{"formula": "BaS (11-20)", "sg": "P6_3/mmc, No. 194", "case": "6.6-Å-thick slab", "xc": "r2SCAN meta-GGA", "valence band maximum below the vacuum level [eV]": 3.99, "observed": "BaS (cubic, Fm-3m): ionisation energy = 4.9 eV (298 K, photoelectric threshold)"}
{"formula": "θ-Al2O3", "sg": "C2/m", "case": "(100) surface, 5.7 Å film", "xc": "PBE+D3(BJ)", "valence band maximum below the vacuum level [eV]": 6.93}